Calculated properties

gas-phase dissociative ionization e⁻ + CuH(vtms) → Cu(vtms)⁺ (rearranged) + H + 2 e⁻, vtms: vinyltrimethylsilane by r²SCAN-D4//ωB97X-D3(BJ) (remark: not checked against measurements) → 0 K thermochemical threshold energy 9.15 eV
gas-phase reaction e + TaFCl₃ → TaCl₃ + F⁺ + 2e by r²SCAN-D4//ωB97X-D3(BJ) (remark: not checked against measurements; a ground state's spin is unsure) → 0 K thermochemical threshold energy 23.49 eV